Computed values

When Al on Hf's site next to Al on Hf's site in HfZrO4 [Pc] (polar orthorhombic phase, Hf and Zr in alternate (001) planes, charge -1, spin 1/2, about C1 symmetry, nucleus: O with 1 Al at 1.86 Å and 1 Zr at 2.22 Å, with the most spin) is calculated with HSE06 (remark: this charge is never the stable one), the ¹⁷O A-tensor eigenvalue of smallest magnitude is 65.7 MHz, the ¹⁷O principal hyperfine coupling constant (middle by magnitude) is 66.3 MHz, the principal component of A(¹⁷O) with the largest absolute value is -274 MHz and the A_iso^core(¹⁷O) is 97.4 MHz. When the C–Hf complex (C_O–Hf_Zr) in m-ZrO2 (charge +1, spin 1/2, on the O site with 3 Zr at a mean 2.09 Å, about C1 symmetry, nucleus: O with 2 Zr at 2.06 to 2.11 Å and 1 Hf at 2.08 Å, 2.77 Å from the atom with the most spin) is calculated with HSE06, the ¹⁷O A-tensor eigenvalue of smallest magnitude is -7.17 MHz, the ¹⁷O principal hyperfine coupling constant (middle by magnitude) is -7.25 MHz, the principal component of A(¹⁷O) with the largest absolute value is -19.1 MHz and the A_iso^core(¹⁷O) is 3.04 MHz.